Computed values

According to r2SCAN, BaThW4Si4C2 (P4/mmm) has a shear modulus of 112 GPa and a Young's modulus of 271 GPa.

According to r2SCAN, K3Fe6Co18GeP14 (Cmm2) has a shear modulus of 61 GPa and a Young's modulus of 150 GPa.

According to r2SCAN+rVV10, Cs7AsTe2 (P63/mmc) has a shear modulus of 4 GPa and a Young's modulus of 12 GPa.

At the r2SCAN level, La15Pt44B16 (P4) shows a shear modulus of 62 GPa and a Young's modulus of 165 GPa.